- tin selenide, isolated sheet, same cell size and shape as GeSe: GGA-PBEsol (remark: without LO-TO splitting) top zone-centre optical mode 190 cm-1
- PbSnSSe (P4/mmm, No. 123), uniaxially strained by -1% along [110]: PET-OMat-S (machine-learned potential) energy relative to the unstrained structure 1.077 meV/atom, σ_uniaxial (tensile > 0) -1.256 GPa
- Ti3Mn3InP (Amm2, No. 38): PET-OMat-S (machine-learned potential) B0 132 GPa
- Cu2InScO4 (P2/m, No. 10): GGA-PBEsol G_Hill 38.82 GPa, aggregate Young's modulus Y (VRH) 106.6 GPa, Poisson's ratio (Voigt–Reuss–Hill average) 0.373, longitudinal wave velocity of the polycrystalline aggregate 5.886 km s⁻¹, shear sound speed (polycrystalline) 2.652 km s⁻¹
- TiSn3Se8 (R-3m, No. 166): SevenNet-0 (machine-learned potential) elastic stiffness coefficient c44 9.67 GPa, Poisson's ratio (Voigt–Reuss–Hill average) 0.304, longitudinal wave velocity of the polycrystalline aggregate 2.734 km s⁻¹, shear sound speed (polycrystalline) 1.450 km s⁻¹, Debye temperature from elastic constants 161.0 K
- SrPbTi2O6 (P4/mmm, No. 123), +2.4% (001) biaxial strain: GGA-PBE (remark: doubtful) hole effective mass (harmonic mean over directions) 1.791 mₑ
- calcium zirconate (R-3, No. 148): MACE-MPA-0+D3(BJ) (machine-learned potential) formation energy from the elements -3.48 eV/atom [experiment: CaZrO3 (perovskite, Pnma): formation enthalpy -1766.9 kJ/mol, or -3.6625 eV/atom (298.15 K)]
- GaAlN2 (P3m1, No. 156), at 20 GPa: LDA calculated smallest direct gap 3.662 eV
- C15b MgCu4Sn, uniaxially strained by -1% along [110]: LDA near-Fermi-level density of states (DOS, window half-width ≈ 0.2 eV) 0.147 states/eV per atom
- Ta2NbWO8 (C2/m, No. 12), -1.2% (001) biaxial strain: AM05 near-Fermi-level density of states (DOS, window half-width ≈ 0.4 eV) 0.434 states/eV per atom
- Sn3GeSe4 (Cm, No. 8): rev-vdW-DF2 average volume per atom 26.6 Å^3/atom
- hafnium germanate (P-4m2, No. 115): SevenNet-l3i5 (machine-learned potential) (remark: without LO-TO splitting) top zone-centre optical mode 727 cm-1